Simulation summary

r2SCAN gives Li3N (Pm-3m) (+3% [001] uniaxial strain, lateral dimensions fixed) an energy difference ΔE with respect to the unstrained lattice of 3.522 meV/atom and a uniaxial stress (+ tensile, − compressive) of 3.361 GPa.
PBEsol gives AgCuSc2Se4 (I-42m) (uniaxial strain ∥ [001]: +1.5%) an energy difference ΔE with respect to the unstrained lattice of 0.368 meV/atom and a uniaxial stress (+ tensile, − compressive) of 0.321 GPa.
PET-OMAD-S (machine-learned potential) predicts that CSi7 (P-4m2) (under biaxial strain of -2.4% in the (110) plane, other dimensions fixed) has an energy difference ΔE with respect to the unstrained lattice of 15.37 meV/atom and a mean in-plane stress σ∥ (positive = tensile) of -6.313 GPa.
PET-MAD-S 1.6 (machine-learned potential) gives NbAs (I41md) (+3.6% shear strain between [100] and [001]) an energy difference ΔE with respect to the unstrained lattice of 6.330 meV/atom and a shear stress component of 3.282 GPa.